* amorphous HfO2 with 6.7 OH per nm², reaction acetone → acetone* (bound by its C and its O), 1.19 nm² cell: optB88-vdW//r²SCAN+rVV10 (remark: not checked against measurements; one patch of a glass that a learned potential made) energy change of reaction from isolated reactants to adsorbed products -0.53 eV
* amorphous SiO2 with 4.1 OH per nm², reaction RuCpEt(CO)2 → Ru(C5H5)Et(CO)* + CO (RuCpEt(CO)2 = dicarbonyl(cyclopentadienyl)(ethyl)ruthenium) at a full inhibitor layer of bis(dimethylamino)dimethylsilane (bound by SiMe2(NMe2)2 + H* → SiC4H12N* + C2H7N; 2.1 per nm²), 1.45 nm² cell: r²SCAN+rVV10 (remark: not checked against measurements; one patch of a glass that a learned potential made; the slab has a lower form) energy change of reaction from isolated reactants to adsorbed products 1.93 eV, reaction energy to the fully separated products, referenced to the separated reactants 2.08 eV
* clean ruthenium (0001) surface, reaction [C8H17S]* + HfCl4 → Cl* + [C8H17S]HfCl3 at a full inhibitor layer of 1-octanethiol (bound by OctSH → C8H17S* + ½ H2; 5.7 per nm²), less one molecule per cell,, lateral cell area: 1.57 nm²: optB88-vdW//r²SCAN+rVV10 (remark: not checked against measurements; the reference layer relaxed to a lower form) reaction energy to the fully separated products, referenced to the separated reactants 2.61 eV
* bare TiN(100), reaction Si2Cl6 → Si(SiCl3)Cl2* + Cl* at a full inhibitor layer of aniline (bound by aniline → C6H6N* + ½ H2; 4.5 per nm²), 1.78 nm² cell: rev-vdW-DF2//r²SCAN+rVV10 (remark: not checked against measurements) energy change of reaction from isolated reactants to adsorbed products 1.10 eV
* bare W(110), reaction MoO2Cl2 → MoOCl2* + O* at a full inhibitor layer of ethanol (bound by EtOH → C2H5O* + ½ H2; 6.7 per nm²), less one molecule per cell,, 1.48 nm² cell: r²SCAN+rVV10 (remark: not checked against measurements; other bonds change too; the reference layer relaxed to a lower form) energy change of reaction from isolated reactants to adsorbed products -4.24 eV
* clean copper (111) surface, reaction [CHO2]* + Ru(tmm)(CO)3 → [CHO2]Ru(tmm)(CO)2* + CO (Ru(tmm)(CO)3 = tricarbonyl(trimethylenemethane)ruthenium) at a full inhibitor layer of HCOOH (bound by HCOOH → CHO2* + ½ H2; 6.7 per nm²), lateral cell area: 1.48 nm²: optB88-vdW//r²SCAN+rVV10 (remark: not checked against measurements) energy change of reaction from isolated reactants to adsorbed products 0.45 eV, reaction energy to the fully separated products, referenced to the separated reactants 0.70 eV
* clean molybdenum (110) surface, reaction CoCp2 → Co(C5H5)* + C5H5* (CoCp2 = bis(cyclopentadienyl)cobalt), lateral cell area: 1.12 nm²: RPBE//r²SCAN+rVV10 (remark: not checked against measurements) energy change of reaction from isolated reactants to adsorbed products -2.84 eV